Computed values

compound, symmetry, case, functional, remark, result
orthorhombic BaSr3SiGe3, Pmm2, -, MS-PBEl, -, average DOS within approximately ±0.2 eV of the Fermi level 0.288 states/eV per atom
rhombohedral Sc4PdNi2Cu, R-3m, [0001]–[1-100] shear strain: +3%, r2SCAN-L, -, average DOS within approximately ±0.2 eV of the Fermi level 0.672 states/eV per atom
NiAs-type IrSn, P63/mmc, -, r2SCAN+SOC, -, average DOS within approximately ±0.2 eV of the Fermi level 0.438 states/eV per atom; average v_F 6.816 10⁵ m/s
cubic YTiAl4, F-43m, -, HISS, -, average DOS within approximately ±0.2 eV of the Fermi level 0.324 states/eV per atom; isotropic shear modulus μ (Hill approximation) 76.15 GPa; polycrystalline Young's modulus (Hill) 183.4 GPa; single-crystal elastic constant C11 220.5 GPa; single-crystal elastic constant C12 44.82 GPa; single-crystal elastic constant C44 69.23 GPa
monoclinic BaPd2Sn2, C2/m, -, HSE06, -, average DOS within approximately ±0.2 eV of the Fermi level 0.445 states/eV per atom
trigonal MgCeCo2P2, P-3m1, -, PBEsol+SOC, -, average DOS within approximately ±0.2 eV of the Fermi level 1.415 states/eV per atom
Y2C, P63/mmc, -, rSCAN, -, average DOS within approximately ±0.2 eV of the Fermi level 0.776 states/eV per atom
monoclinic Ca2HfZrSbP3, Pm, "biaxial ε_∥ = +1%, (001) plane", PBEsol, -, average DOS within approximately ±0.2 eV of the Fermi level 0.192 states/eV per atom; elastic strain energy 1.671 meV atom⁻¹; mean in-plane stress σ_∥ (positive = tensile) 1.245 GPa
tetragonal HfTi2Hg3, P4/mmm, -, LDA, -, average DOS within approximately ±0.2 eV of the Fermi level 0.850 states/eV per atom
cubic Ti4C3N, Pm-3m, -, HSE06, -, average DOS within approximately ±0.2 eV of the Fermi level 0.163 states/eV per atom; isotropic shear modulus μ (Hill approximation) 223.9 GPa; polycrystalline Young's modulus (Hill) 533.5 GPa; single-crystal elastic constant C11 578.3 GPa; single-crystal elastic constant C12 143.3 GPa; single-crystal elastic constant C44 228.2 GPa
orthorhombic Si2CGe, Pmm2, -, optPBE-vdW, -, average DOS within approximately ±0.2 eV of the Fermi level 0.090 states/eV per atom
HfTiAu, P4/nmm, -, HSE06, -, average DOS within approximately ±0.2 eV of the Fermi level 0.259 states/eV per atom; isotropic shear modulus μ (Hill approximation) 71.74 GPa; polycrystalline Young's modulus (Hill) 184.5 GPa; single-crystal elastic constant C11 243.2 GPa; single-crystal elastic constant C12 70.53 GPa; single-crystal elastic constant C13 116.0 GPa
trigonal Pt3Au2, P-3m1, "biaxial ε_∥ = +3%, (11-20) plane", LDA (VWN), -, average DOS within approximately ±0.2 eV of the Fermi level 0.959 states/eV per atom
tetragonal InGeGaTe3, I4mm, "+2% (100) biaxial strain, out-of-plane dimension fixed", LDA, "doubtful: the average over energy may be far from the value at the Fermi level itself, and can even change the other way", average DOS within approximately ±0.2 eV of the Fermi level 0.363 states/eV per atom
orthorhombic TiVGe, Pmm2, -, rSCAN, -, average DOS within approximately ±0.2 eV of the Fermi level 0.675 states/eV per atom
trigonal WSi2C3, P3m1, -, WC, -, average DOS within approximately ±0.2 eV of the Fermi level 0.262 states/eV per atom
tetragonal Zn2AgGa, P4/mmm, -, LDA, -, average DOS within approximately ±0.2 eV of the Fermi level 0.309 states/eV per atom
hexagonal SrAg5, P6/mmm, same cell size and shape as SrMg5, AM05, -, average DOS within approximately ±0.2 eV of the Fermi level 0.411 states/eV per atom
tetragonal WRu4Al3, I4/mmm, "ε_[100] = -1.5%, uniaxial", PBEsol, -, average DOS within approximately ±0.2 eV of the Fermi level 0.333 states/eV per atom; uniaxial stress (tension positive) -5.157 GPa
orthorhombic ZrRhNiCu, Pmmm, "ε_[001] = +4.5%, uniaxial", SG4, -, average DOS within approximately ±0.2 eV of the Fermi level 0.201 states/eV per atom; average v_F 3.940 10⁵ m/s; elastic strain energy 15.18 meV atom⁻¹; uniaxial stress (tension positive) 8.208 GPa
Mg2La2Pd, I4/mmm, +1.5% biaxial strain in the (001) plane, r²SCAN, doubtful, average DOS within approximately ±0.2 eV of the Fermi level 0.740 states/eV per atom
monoclinic Ta4Mo, C2/m, -, PBEsol, -, average DOS within approximately ±0.2 eV of the Fermi level 1.034 states/eV per atom; isotropic shear modulus μ (Hill approximation) 68.02 GPa; polycrystalline Young's modulus (Hill) 185.0 GPa; free-carrier plasma energy averaged over all directions 6.779 eV; mean ρ_0 × λ over crystal directions 6.235 10⁻¹⁶ Ω m²; ν_H 0.360
tetragonal AgCo2Al3, P4/mmm, -, WC, -, average DOS within approximately ±0.2 eV of the Fermi level 0.513 states/eV per atom
cubic ScHfMo4, F-43m, -, HSE06, -, average DOS within approximately ±0.2 eV of the Fermi level 0.591 states/eV per atom; isotropic shear modulus μ (Hill approximation) 68.60 GPa; polycrystalline Young's modulus (Hill) 184.1 GPa; single-crystal elastic constant C11 267.0 GPa; single-crystal elastic constant C12 157.0 GPa; single-crystal elastic constant C44 79.54 GPa
monoclinic CaNi3ZnAl, P2/m, "-1.5% strain along [100], no Poisson relaxation", HISS, -, average DOS within approximately ±0.2 eV of the Fermi level 0.357 states/eV per atom; elastic strain energy 1.719 meV atom⁻¹; uniaxial stress (tension positive) -2.591 GPa
tetragonal NbPd2, I4/mmm, -, HSE06, -, average DOS within approximately ±0.2 eV of the Fermi level 0.400 states/eV per atom; average v_F 5.224 10⁵ m/s
orthorhombic BaVN3, Cmcm, 8 GPa, N12, -, average DOS within approximately ±0.2 eV of the Fermi level 0.242 states/eV per atom
rhombohedral Sr2PtPd3, R-3m, -, OFR2, -, average DOS within approximately ±0.2 eV of the Fermi level 0.509 states/eV per atom
fluorite-type PtAl2, -, "+2.4% strain along [111], no Poisson relaxation", rev-vdW-DF2, -, average DOS within approximately ±0.2 eV of the Fermi level 0.408 states/eV per atom; average v_F 9.650 10⁵ m/s; elastic strain energy 6.005 meV atom⁻¹; uniaxial stress (tension positive) 4.426 GPa
tetragonal Sc4Ru3In, P4/mmm, -, r²SCAN, -, average DOS within approximately ±0.2 eV of the Fermi level 0.531 states/eV per atom
ZrPt2SSe5, P3m1, -, rVV10, -, average DOS within approximately ±0.2 eV of the Fermi level 0.106 states/eV per atom; isotropic shear modulus μ (Hill approximation) 28.05 GPa; polycrystalline Young's modulus (Hill) 69.70 GPa; single-crystal elastic constant C11 138.3 GPa; single-crystal elastic constant C12 39.62 GPa; single-crystal elastic constant C13 23.26 GPa
RuRhGa2, P4/mmm, -, HSE12s, -, average DOS within approximately ±0.2 eV of the Fermi level 0.197 states/eV per atom; average v_F 10.77 10⁵ m/s